Calculated properties

With SCAN, we obtain for a neutral Ga-on-As antisite (site 1 of 6) in GaAl5As6 (space group P3m1) (48-atom cell) (remark: doubtful) a total spin moment m_s of the cell of 0.222 μ_B and a largest local magnetic moment (spin contribution) of 0.026 μ_B.
With DFT (r2SCAN), we obtain for V_Sb (q = 0) in orthorhombic ferric antimonate (FeSbO4) (space group F222) (supercell of 36 atoms) a total spin moment m_s of the cell of 1 μ_B and a largest local magnetic moment (spin contribution) of 3.821 μ_B.
Calculations on V_F (q = 0) in hexagonal Mg2LaTe3F (space group P-6m2) ((0001) biaxial strain ε = +1.6% (indexed on the ordered crystal's axes), 28 atoms per cell) with DFT (PBEsol) (remark: doubtful: the moment doesn't fit the electron count, so bands are partly filled on this k-mesh) yield a total spin moment m_s of the cell of 0.799 μ_B and a largest local magnetic moment (spin contribution) of 0.088 μ_B.
Calculations on Hf_Y (7-fold site) in monoclinic LaY2LuO6 (space group Pm) (on 1 of 6 sublattice sites) with DFT (PBEsol) yield a total spin moment m_s of the cell of 1 μ_B and a largest local magnetic moment (spin contribution) of 0.066 μ_B.
With vdW-DF-cx, we obtain for V_Si (q = 0) (site 1 of 9) in monoclinic ordered Ge0.25Si0.75 (space group Cm) (supercell of 36 atoms) (remark: doubtful) a total spin moment m_s of the cell of 0.458 μ_B and a largest local magnetic moment (spin contribution) of 0.097 μ_B.
With DFT (r2SCAN), we obtain for V_Zn (q = 0) in double perovskite Ba2ZnMoO6 (supercell of 40 atoms) a total spin moment m_s of the cell of 2 μ_B and a largest local magnetic moment (spin contribution) of 0.161 μ_B.
With DFT (r2SCAN), we obtain for a neutral Ti vacancy (site 1 of 2) in HfZrTi2O8 (space group Cmm2) (24-atom cell) (remark: doubtful) a total spin moment m_s of the cell of 4 μ_B.
Calculations on Ni_Al (site 1 of 2) in monoclinic ordered Ga0.5Al0.5P (space group Cm) (12.5% Ni substitution) with DFT (PBEsol) (remark: doubtful: the moment doesn't fit the electron count, so bands are partly filled on this k-mesh) yield a total spin moment m_s of the cell of 1.999 μ_B and a largest local magnetic moment (spin contribution) of 0.782 μ_B.
With DFT (r2SCAN), we obtain for V_N (q = 0) (site 1 of 8) in monoclinic ordered Sc0.125Ga0.5Al0.375N (space group Pm) (supercell of 32 atoms) a total spin moment m_s of the cell of 0.998 μ_B and a largest local magnetic moment (spin contribution) of 0.124 μ_B.
Calculations on V_Y (q = 0) in tetragonal YSc2InN4 (space group I4/mmm) (supercell of 32 atoms) with DFT (LDA) (remark: doubtful: the moment doesn't fit the electron count, so bands are partly filled on this k-mesh) yield a total spin moment m_s of the cell of 1.317 μ_B and a largest local magnetic moment (spin contribution) of 0.205 μ_B.
Calculations on N_O (site 5 of 5) in monoclinic silicon(IV) oxide (SiO2) (space group C2) (6.25% N substitution) with DFT (PBE) yield a total spin moment m_s of the cell of 1 μ_B and a largest local magnetic moment (spin contribution) of 0.283 μ_B.
Calculations on Cd_Li in alpha-LiSiNO (on 1 of 8 sublattice sites) with PBE+U (remark: doubtful) yield a total spin moment m_s of the cell of 0.000 μ_B and a largest local magnetic moment (spin contribution) of 0.000 μ_B.
With DFT (PBE), we obtain for Sb substituting for Te (site 2 of 3) in Cd4SeTe3 (space group P3m1) (8.33% Sb) (remark: doubtful: the moment doesn't fit the electron count, so bands are partly filled on this k-mesh) a total spin moment m_s of the cell of 0.556 μ_B and a largest local magnetic moment (spin contribution) of 0.103 μ_B.
Calculations on Ta substituting for W in WO3 (space group P-421m) (25% Ta) with revTPSS (remark: doubtful: the moment doesn't fit the electron count, so bands are partly filled on this k-mesh) yield a total spin moment m_s of the cell of 0.558 μ_B and a largest local magnetic moment (spin contribution) of 0.135 μ_B.
Calculations on V_Mg (q = 0) in monoclinic MgCoO2 (space group Pc) (supercell of 32 atoms) with DFT (PBEsol) (remark: doubtful) yield a total spin moment m_s of the cell of 0.115 μ_B and a largest local magnetic moment (spin contribution) of 2.212 μ_B.
With DFT (PBE), we obtain for a neutral Mo-on-Li antisite (site 5 of 6) in Li6GeMoO8 (space group P2) (32-atom cell) a total spin moment m_s of the cell of 1 μ_B.